First-principles data

Compound & Space group & Theory & Remark & Result \\
\hline
CuPt$_{3}$ & P4/mmm, No. 123 & LDA & doubtful & DOS near E$_{F}$ (about ±0.2 eV) 1.344 states/eV per atom; avg. Fermi velocity v$_{F}$ 3.540 10⁵ m/s \\
Nb$_{3}$Cu & Pm$\bar{3}$n, No. 223 & HSE06 & - & DOS near E$_{F}$ (about ±0.2 eV) 1.163 states/eV per atom \\